According to DFT (r2SCAN), ScMn6GaSn5 (P-6m2, hexagonal) has an elastic constant (C11) of 124 GPa, an elastic constant (C12) of 24.9 GPa, an elastic constant (C13) of 34.5 GPa, an elastic constant (C33) of 188 GPa and an elastic constant (C44) of 50.5 GPa.
At the r2SCAN+rVV10 level, VHSe (P21/m) shows an interband ε2 (3 eV) of 11 and an interband ε2 (5 eV) of 8.3.
According to r2SCAN+rVV10, Bi2MgMnSe4Br2 (C2/m, monoclinic) has an electron density of states mass of 0.52 m_e, an effective density of conduction states at 300 K of 9.5e+18 per cm³, a distance to the next conduction band of its spin of 0.41 eV, a hole mass of 0.73 m_e, a hole density of states mass of 2.4 m_e and an effective density of valence states at 300 K of 9.5e+19 per cm³.
At the r2SCAN+rVV10 level, Y2OBr3 (C2/m, monoclinic) shows an electrons per atom (filled shells, Y 4d) of 1.5, a band centre from the valence band top (filled shells, Y 4d) of -4.30 eV, an electrons per atom (filled shells, O 2p) of 4.9, a band centre from the valence band top (filled shells, O 2p) of -5.59 eV, an electrons per atom (filled shells, Br 4p) of 5.4 and a band centre from the valence band top (filled shells, Br 4p) of -4.71 eV.